Calculated properties

Q: What does vdW-DF3-opt2 give for BeHgS2 (P-4m2) (-1.5% uniaxial strain along [001])?
A: The calculated band gap is 1.05 eV.